Calculated properties

formula, symmetry, functional, Pugh ratio (K/G), longitudinal acoustic velocity [km s⁻¹], speed of sound (transverse waves) [km s⁻¹], mean sound velocity vm [km s⁻¹], characteristic Debye temperature Θ [K], "κL,min [W/m-K]"
As1 F2 O1 Sb1 Sr2 Ti2, I4mm, r2SCAN meta-GGA, 1.68, 5.15, 2.97, 3.29, 369, 0.87